DFT results

Ga2AlNP2 (space group No. 119), uniaxial [001] strain of -3%; r2SCAN (remark: without LO-TO splitting); highest zone-center phonon frequency: 522 cm⁻¹
TiSi3C4 (space group Pmm2), +0.5% biaxial strain in the (001) plane; r2SCAN+D3(BJ)-ATM (remark: without LO-TO splitting); highest zone-center phonon frequency: 849 cm⁻¹
Cu3WAs2 (space group P-4m2), on the lattice of CrCu3As2; r2SCAN (remark: without LO-TO splitting); highest zone-center phonon frequency: 269 cm⁻¹
CoPd7 (space group No. 225); HSE06 (remark: without LO-TO splitting); highest zone-center phonon frequency: 236 cm⁻¹
Heusler ScPd2In; r2SCAN (remark: without LO-TO splitting); highest zone-center phonon frequency: 211 cm⁻¹
NiPt2Pd (space group No. 123); PET-OMat-S (machine-learned potential) (remark: without LO-TO splitting); highest zone-center phonon frequency: 237 cm⁻¹
HgF (space group No. 139); rVV10 (remark: without LO-TO splitting); highest zone-center phonon frequency: 315 cm⁻¹
HfGeSi2O8 (space group No. 71); r2SCAN (remark: without LO-TO splitting); highest zone-center phonon frequency: 938 cm⁻¹